When VCoNiSi6 (space group I4mm) (+3% biaxial strain in the (001) plane, other dimensions held) is calculated with DFT (PBE), the nearest-neighbor distance averaged over all atoms is 2.378 angstrom, the shortest Ni–neighbor distance in the first coordination shell is 2.373 angstrom and the first-shell Ni bond distance (max.) is 2.386 angstrom.

We ran DFT (PBE) on tetragonal Sn$_{2}$SSe (space group P4/mmm) (+1.6% axial strain along [100] at fixed cross-section) and found that its nearest-neighbor distance averaged over all atoms is 2.979 angstrom, its shortest Sn–neighbor distance in the first coordination shell is 2.979 angstrom and its first-shell Sn bond distance (max.) is 3.001 angstrom.